Calculated properties

Compound & Symmetry & System & Functional & Remark & Result \\
\hline
Ge on S's site in free-standing monolayer GeS (puckered) & - & - & r²SCAN+rVV10 & an unsure charge correction; such values missed their lab check & transition level above valence band (+2/+1) -0.90 eV; transition level below conduction band (+2/+1) 2.88 eV; transition level relative to the vacuum level (+2/+1) -6.23 eV; transition level above valence band (-1/-2) 2.35 eV; transition level below conduction band (-1/-2) -0.37 eV; transition level relative to the vacuum level (-1/-2) -2.98 eV \\
4H-SiC & P63mc & interstitial Rh, net spin 1 μB at charge +2 and 2 μB at charge +1 & DD-r²SCAN & the spin is unsure & transition level above valence band (+2/+1) 1.18 eV; transition level below conduction band (+2/+1) 2.32 eV \\
rhombohedral ordered PbZr₀.₅Ti₀.₅O₃ & No. 160 & As-for-O substitution, site 9b, coordination shell 1 Zr + 1 Ti + 1 Pb, d_avg = 2.19 Å & r²SCAN with HSE06 band edges & an unsure finite-size correction; the host's gap is unsure; this method missed its lab check & transition level above valence band (+5/+3) 2.10 eV; transition level below conduction band (+5/+3) 1.78 eV \\
Dy2O3 & Ia-3 & C on Dy's site, on the 24d site with 6 O neighbours at a mean 2.28 Å & DD-RSH-CAM & the host's gap may be too wide; this method missed its lab check; 4f levels left out & transition level above valence band (+1/-1) 4.81 eV; transition level below conduction band (+1/-1) 1.93 eV; transition level above valence band (-1/-3) 6.22 eV; transition level below conduction band (-1/-3) 0.51 eV \\
yttrium aluminum garnet (Y₃Al₅O₁₂) & - & Mg-for-Y substitution & DD-RSH-CAM & a charge may not be stable; the carriers may be the host's own; the host's gap may be too wide; this method missed its lab check & transition level above valence band (+2/+1) 1.52 eV; transition level below conduction band (+2/+1) 6.57 eV \\
beta-Si3N4 & P63/m & Ge on Si's site & G0W0@r²SCAN + r²SCAN relaxation energies & the host's gap may be too narrow; not converged with the cell's size; not checked against measurements & transition level above valence band (0/-2) 5.12 eV \\
2H-MoS₂ & - & interstitial C atom & HSE & a lower state may be missing; a charge may not be stable; this method missed its lab check & transition level above valence band (-1/-2) 1.16 eV; transition level below conduction band (-1/-2) 0.29 eV \\
interstitial Ir impurity in carbon-doped silicon oxide (SiCOH) with 2 CH3 per 3 Si & - & ensemble mean over amorphous models, lowest-energy site in each & PBEsol on r²SCAN geometries & not checked against measurements; the glass is a bond-switching model & transition level above valence band (+1/0) 2.57 eV; transition level above valence band (0/-1) 3.32 eV \\
monoclinic HfO2 & P21/c & Fe on Hf's site, net spin 5 μB at charge +1 and 4 μB at charge 0 & HSE & the spin is unsure & transition level above valence band (+1/0) 0.64 eV; transition level below conduction band (+1/0) 5.08 eV \\
Sn_W–V_Se complex in free-standing monolayer 2H-WSe₂ & - & - & HSE & such values missed their lab check & transition level above valence band (-1/-2) 1.95 eV; transition level below conduction band (-1/-2) 0.13 eV; transition level relative to the vacuum level (-1/-2) -3.53 eV \\
low quartz (SiO₂) & - & interstitial H atom & r²SCAN with HSE06 band edges & the host's gap may be too narrow & transition level above valence band (+1/-1) 5.10 eV; transition level below conduction band (+1/-1) 2.70 eV \\
orthorhombic Si₂N₂O & No. 36 & N on the O site, lowest-energy configuration for each charge state & DD-r²SCAN & not checked against measurements & transition level above valence band (0/-1) 3.09 eV; pressure coefficient of the transition level's height above the valence band (0/-1) 8 meV/GPa; pressure coefficient of the transition level's depth below the conduction band (0/-1) 56 meV/GPa \\